compound; symmetry; case; theory; remark; result
LaScC (010); Pmmn; 4.6 Å film; hybrid DFT (HSE06); -; DOS near EF (about ±0.2 eV) 0.624 states/eV per atom
V2Al3 (100); P4/m; 9.0 Å film; r²SCAN+rVV10; -; DOS near EF (about ±0.2 eV) 0.698 states/eV per atom
Sc5MnCu4; P4/mmm; -; HISS; -; "DOS near EF (about ±0.2 eV) 0.514 states/eV per atom; electron spin polarization in an energy window around EF -0.06 %; maximum atom-resolved spin moment 4.087 μB"
NiZrP2 (100); P4/nmm; 5.4 Å film; DFT (r2SCAN); -; DOS near EF (about ±0.2 eV) 0.603 states/eV per atom
Hf2WSi2; P4/mbm; -; MS-PBEl; -; DOS near EF (about ±0.2 eV) 0.285 states/eV per atom
MnFe2Ge; -; slab cut parallel to the (110) plane, about 8 Å thick, with Ru for the outermost Fe; hybrid DFT (HSE06); -; "DOS near EF (about ±0.2 eV) 0.289 states/eV per atom; maximum atom-resolved spin moment 3.757 μB"
BaAu2Ga2; I4/mmm; -; hybrid DFT (HSE06); -; DOS near EF (about ±0.2 eV) 0.476 states/eV per atom
PtCu4Ga; P-3m1; (10-10) surface, 14.4 Å film; DFT-PBEsol; -; DOS near EF (about ±0.2 eV) 0.312 states/eV per atom
BaPdSb2; Cmcm; -; hybrid DFT (HSE06); doubtful; DOS near EF (about ±0.2 eV) 0.251 states/eV per atom
Pd5Zn6; C2/m; (010) surface, 12.8 Å film; HISS; -; DOS near EF (about ±0.2 eV) 0.234 states/eV per atom
Cs2IrClBr5 (100); I4mm; 3.7 Å film; DFT (LDA); -; "DOS near EF (about ±0.2 eV) 1.044 states/eV per atom; electron spin polarization in an energy window around EF -63.46 %; maximum atom-resolved spin moment 0.536 μB"
BaPdZn2 (110); Cmcm; 11.8 Å film; OFR2; -; DOS near EF (about ±0.2 eV) 0.496 states/eV per atom